Calculated properties

gallium mononitride, Ga-site Al paired with N-site F, charge +1, spin 1/2, about Cs symmetry
functional: DD-PBE0 on HSE06 geometries
remark: this charge is never the stable one
net spin magnetization summed over all Al sites: 0.01 electrons
net spin magnetization summed over all F sites: 0.13 electrons
net spin magnetization summed over all Ga sites: 0.51 electrons
net spin magnetization summed over all N sites: 0.35 electrons

zinc-blende GaP [F-43m], interstitial P, net spin 1 μB at charge 0 and 0 μB at charge -1
functional: r2SCAN
generalized coordinate change ΔQ, charge states 0/-1: 6.89 amu^½ Å
ΔR_max between charge states 0 and -1: 0.45 Å

Ru(CO)₄ adsorbed on the CO-precovered Al-terminated RuAl(100) surface (7.4 CO/nm²), 1.07 nm² cell
functional: rev-vdW-DF2
remark: this method missed its lab check on clean surfaces; an adsorbed state may be short-lived; it may split as it lands
change in adsorption energy relative to the clean surface (positive = weaker binding): 0.66 eV

a rearranged form of bare C54-TiSi2(001), after adsorbing 11.5 F per nm², 1.57 nm² cell
functional: rev-vdW-DF2//r²SCAN+rVV10
remark: a rebuilt layer, which a real surface needn't reach
vacuum level relative to the Fermi level: 5.10 eV
change in surface work function compared with the surface before modification: 0.52 eV

S_O defect near the amorphous HfO₂/1L WS₂ interface, 6.0 Å into the amorphous HfO2 from interface 1, at a site bonded to 3 Hf
functional: HSE06+D3(BJ)
remark: one site in one model; one charge is only metastable; this method missed its lab check
(+1/0) charge transition level above the VBM of monolayer WS₂: -0.01 eV
depth of the (+1/0) trap level below the conduction band edge of monolayer WS₂: 2.08 eV
thermodynamic charge-state transition energy (+1/0) measured from the valence band top of amorphous HfO₂: 1.29 eV
depth of the (+1/0) defect level below the conduction band edge of amorphous HfO₂: 4.27 eV

monoclinic ZrO2 [P21/c], Ga on Zr's site, charge 0, spin 1/2, about C1 symmetry, nucleus: O with 3 Zr at 2.03 to 2.18 Å, 2.93 Å from the atom with the most spin
functional: PBEsol on HSE06 geometries
remark: a lower, rearranged state exists
¹⁷O A_iso: -2.74 MHz
A_dip(¹⁷O) (A∥ = A_iso + 2A_dip): -7.06 MHz
CQ(¹⁷O): -1.03 MHz
net spin within the atom's Voronoi cell: 0.044 electrons

amorphous Si₄₄O₆₆ cell representing SiOₓ at x = 1.5, reaction Si-O + H2 → Si-H + H-O of one molecule with one Si-O bond, at one 1.66 Å bond picked for a low transition state, with the attacked Si bonded to 3 O and 1 Si, and the leaving O to 2 Si at an angle of 121° to the bond
functional: r²SCAN+rVV10
remark: barely checked against measurements; the glass is a bond-switching model; probably about 0.2 eV too low, to judge by coupled cluster on molecules
transition-state energy relative to the gas-phase molecule and pristine glass: 1.97 eV
transition-state energy above the molecule's lowest state beside the bond: 2.04 eV

magnesium monoxide, Mg-site Ga paired with an O vacancy, charge -1
functional: r2SCAN
remark: such values missed their lab check
initial-state contribution to the O 1s XPS binding-energy shift from the pristine crystal, averaged over 4 atoms 2.6 Å from the defect centre: -0.73 eV
initial-state O 1s core-level binding energy shift relative to the pristine crystal for an atom 3.1 Å from the defect center: -0.23 eV
initial-state O 1s core-level binding energy shift relative to the pristine crystal for an atom 3.4 Å from the defect center: -0.94 eV

OH adsorbed on F-precovered Mo(321) with 10.8 F atoms per nm², 1.11 nm² cell
functional: rev-vdW-DF2
remark: this method missed its lab check on clean surfaces
ΔE_form (ref. H₂O(g) and H₂(g)): -1.01 eV
change in adsorption energy relative to the clean surface (positive = weaker binding): 0.80 eV

fully H-terminated diamond(111), one H per top-layer C, adsorbed product of the step C-H* + MoO2Cl2 → C-MoO2Cl* + HCl, coverage 1.14 per nm²
functional: r²SCAN on r²SCAN+rVV10 geometries
remark: the product may have lower forms
vacuum level (VL) shift due to the adsorbate, referenced to the adsorbate-free surface: 1.03 eV

reaction Mo(cyclo[CCHCHCHCH])* → Mo* + cyclo[CCHCHCHCH]* on Mo/Si-terminated tetragonal MoSi2(110)
functional: optB88-vdW//rev-vdW-DF2
remark: this method puts whole depositions too far uphill
ΔEr (each adsorbed species calculated separately): 1.37 eV

4H-carborundum, C-site B paired with Si-site Be, 4H polytype, charge -2, spin 1/2, on the hexagonal site of Si and the quasi-cubic site of C, about Cs symmetry, nucleus: Si with 3 C at 1.89 to 1.91 Å and 1 B at 1.91 Å, 1.91 Å from the atom with the most spin
functional: HSE06
remark: the isotropic part lacks core polarization
²⁹Si A-tensor principal component of least magnitude: 20.2 MHz
median-magnitude eigenvalue of A(²⁹Si): 22.8 MHz
²⁹Si principal hyperfine coupling constant of largest magnitude: 25.3 MHz

ordered Mg₀.₅Zn₀.₅O [Pmc2₁], Mg-site C, an ordered alloy, with the pure elements as reservoirs
functional: HSE06
remark: not checked against measurements
defect formation energy E^f for a mid-gap Fermi level: 4.78 eV
most stable charge state with the Fermi level at midgap: 2 e
E_f(q = +2, EF = E_VBM): 0.91 eV

hydroxylated monoclinic HfO₂(001) surface (7.6 bridging OH/nm²), C atom (bonded to H and 2 C) of intact adsorbed hexafluoroacetylacetone (enol), coverage 0.95 per nm²
functional: HSE06 ΔSCF on r²SCAN+rVV10 geometries
remark: its lab check passed, but had no case like this; at best metastable, as a reacted form is lower
C 1s core-level binding energy (CLBE, from the surface's pre-adsorption vacuum level, aligned to one measured peak): 289.61 eV

zinc blende Al0.67Sc0.33N with C on 4.17% of the anion sites and O on 4.17% of the anion sites, stress-free, one quasi-random Al32Sc16C2N44O2 cell
functional: r²SCAN+rVV10
effective coordination number of Al: 4.0
mean bond length around Al: 1.916 Å
effective coordination number of Sc: 4.0
mean bond length around Sc: 2.070 Å
effective coordination number of N: 3.8
mean bond length around N: 1.950 Å

zircon (ZrSiO₄), O-site N paired with O-site N, in its lowest form at each charge
functional: DD-r²SCAN
remark: not checked against measurements
V_rel (q = 0): 1.7 Å³
biaxial strain coefficient of the formation energy, (001) plane, tensile strain positive, charge state q = 0: 32 meV/%
strain sensitivity of the defect formation energy under [100] uniaxial tensile stress, signed minimum over orientations (q = 0): -13 meV/%
strain derivative of the defect formation energy for uniaxial stress along [100] (tensile strain positive), charge state 0, maximum over defect orientations: 44 meV/%

ditantalum silicide [I4/mcm], freestanding (110) thin film (t = 1.6 nm), 15 atomic layers, both faces Ta-terminated and cut 0.75 Å above the next Si layer
functional: PBEsol on rescaled r²SCAN geometries
remark: this method missed its lab check on elements' work functions
workfunction ϕ: 4.07 eV

wurtzite ZnO alloyed with Na and B at 16.7% and 16.7% of the cation sites, respectively, stress-free, one quasi-random Zn32Na8B8O48 cell
functional: LDA
remark: not checked against measurements
electromechanical coupling coefficient k_t²: 10.9 %

β-Si₃N₄(0001) functionalized with OH at 6.0/nm² and NH at 6.0/nm², band of the antisymmetric Si-N stretch of NH bonded to two Si (mixed with the Si-O stretch of OH bonded to Si; one mode per cell) at the reacting site before the step O-H* + HfCl4 → O-HfCl3* + HCl, 1.5 nm² cell
functional: PBEsol
remark: not checked against measurements
infrared intensity per cell for polarization perpendicular to the surface: 18 km/mol

reaction Ru(PhEt)(chd)* → Ru(PhEt)* + chd* on Ru(10-15), PhEt: ethylbenzene, chd: 1,3-cyclohexadiene
functional: harmonic transition-state theory on rev-vdW-DF2
remark: this method missed its lab check on barriers; an adsorbate's ring lies on the surface, and has nearly left its metal
log10 of the reverse rate constant in s⁻¹ at 300 °C, per site at unit coverages: 1.2

gaseous Si(NMe2)(OH), name: (dimethylamido)(hydroxo)silicon
functional: binary-encounter-Bethe (BEB) theory on G0W0 levels//ωB97X-D3(BJ)
remark: this method missed its lab check
σ_max (total electron-impact ionization): 13.8 Å²

beta-gallium sesquioxide, O-site C, threefold (two tetrahedral Ga neighbors) O site, charge -1, 1 unpaired electron
functional: r2SCAN
on-site IFC of C (softest axis): 5.3 eV/Å²
C self-force constant in the principal direction of intermediate stiffness: 29.1 eV/Å²
maximum principal value of the onsite force-constant tensor Φii of the carbon atom: 32.3 eV/Å²

cleavage of the Si–Si bond in the Si cluster model Si(OH)₃-Si(SiH₃)₃ by aqueous F⁻, 3 further explicit waters, etchant at 1 mol/L, associative path
functional: ωB97M-V/C-PCM//B3LYP-D4
remark: this method missed its lab check
Gibbs energy of activation at 25 °C taken as the largest increase from the reactants or any preceding minimum: 39.4 kJ mol⁻¹
log10 of the Eyring rate constant per bond (s⁻¹) at 25 °C and 1 M etchant: 5.9

5-fold site on the ScF₃(100) surface, ligand transfer F* + HBr → Br* + HF, which hands Br to a top Sc atom (originally bonded to 5 F), 1.62 nm² cell
functional: r²SCAN+rVV10
remark: not checked against measurements
most strongly bound state energy found, relative to the isolated reactants: -1.44 eV
reaction energy from the deepest bound state found to the separated products: 1.40 eV